At the r²SCAN + Landauer transport level, the CsCl-type NiAl Σ9 (221)[1-10] symmetric tilt grain boundary with interstitial H (solute coverage of 1.35 nm⁻²) (remark: this method missed its lab check on pure metals' clean boundaries; a lower structure may exist; may not be converged) shows a solute-induced increase in specific grain boundary resistance of -0.010 fΩ m², an AR of 1.11 fΩ m², a mean reflection coefficient for electrons of 54.0 % and a ballistic Landauer conductance per unit area of 0.4872 ×10¹⁵ S/m².
According to scalar-relativistic MP2, the Cu + In system (two neutral atoms in free space) (most stable electronic state found within the spin-unrestricted approach) (remark: unlike r2SCAN's) has a net number of unpaired electrons at 1.5 Å of 0.00.
At the RPBE//r²SCAN+rVV10 level, the removal of one surface atom as Ir(g) on I adsorbed on clean Ir(111), coverage 5.2 nm⁻² (A = 0.76 nm² per surface cell) (remark: not checked against measurements; an upper bound) shows a lowest-energy removal cost among the sites examined, any ligands taken off the surface of 7.09 eV.
According to r²SCAN + SOC + Boltzmann transport with a constant relaxation time, A15 Nb3Te (r2SCAN lattice parameters and atomic positions) (remark: the same calculation in r2SCAN missed its lab check on Hall coefficients for a constant mean free path) has an ordinary RH (295 K, B → 0) of -3.53 ×10⁻¹⁰ m³/C.
According to CCSD(T)//ωB97X-D3(BJ), dissociative electron attachment to gas-phase MgF(NH2) yielding Mg(NH2)⁻ + F (remark: not checked against measurements) has a thermochemical threshold at 0 K of 5.06 eV.
At the HSE06 level, a Fe atom occupying a Ti lattice site in anatase TiO2 (charge -2, spin 2, about D2d symmetry, nucleus: Ti with 6 O at 1.83 to 2.00 Å, 3.75 Å from the atom with the most spin, mean of 4 alike) (remark: not checked against measurements) shows a ⁴⁷Ti QCC of -25.1 MHz and a quadrupole asymmetry parameter of 0.34.
According to PBEsol (partly with r²SCAN force constants) + T-matrix and Boltzmann transport, a Cu interstitial defect in diamond (C) (charge state +1, free-carrier scattering neglected, defect concentration 1 × 10²⁰ cm⁻³) (remark: the same calculation in r2SCAN missed its lab check on dopants that give free carriers; may not be converged in the phonon mesh; from a small supercell, whose images affect the defect strongly; rough, as a distortion around the defect is nearly unstable) has a κL (300 K, massless defect, IFC perturbation only) of 263 W/m·K.
According to HSE06 on r²SCAN+rVV10 geometries, Al0.75Sc0.25N (wurtzite), Gd content 2.08% of cation sites (zero stress, one Al35Sc12GdN48 SQS supercell, coherent switching path through the planar layered-hexagonal structure) (remark: 4f levels left out) has a theoretical electronic band gap (at the transition state) of 3.07 eV.
According to r²SCAN+rVV10//rev-vdW-DF2, the reaction MoO(OH)* → MoO2* + H* on Si-terminated tetragonal MoSi2(112) (remark: the same calculation in rev-vdW-DF2 missed its lab check) has an intrinsic activation energy of the surface step, from the adsorbed reactant of 1.13 eV.
At the r²SCAN+rVV10 level, bis(ethylcyclopentadienyl)ruthenium adsorbed on a full inhibitor layer of 1,2,4-triazole (bound by triazole + OH* → C2H2N3* + H2O; 3.4 per nm²) on amorphous SiO2 with 4.1 OH per nm² (1.45 nm² cell) (remark: not checked against measurements; one patch of a glass that a learned potential made; the slab has a lower form) shows a molecular adsorption energy (negative if bound) of -0.79 eV.
According to r²SCAN+rVV10, the reaction O-H* + O-WCl4* → (O)2WCl3* + HCl (later ligand exchange; following O-H* + WCl5 → O-WCl4* + HCl; the grafted W is bonded to one O of the surface) on hydroxylated α-Al2O3(0001), with 15.3 bridging OH per nm² (1.37 nm² cell) has a W-O bond length of the newly formed bond in the product of 1.85 Å.
At the DD-PBE0 on HSE06 geometries level, Cu on a lattice site in diamond cubic Si (charge 0, spin 1/2, about Cs symmetry, nucleus: Cu with 4 Si at 2.28 to 2.37 Å, part of the defect, 2.37 Å from the atom with the most spin) (remark: not the lowest state that a search found; not HSE06's ground state; may be spin-contaminated; sensitive to the k-mesh) shows a Voronoi spin population of the atom of 0.161 electrons.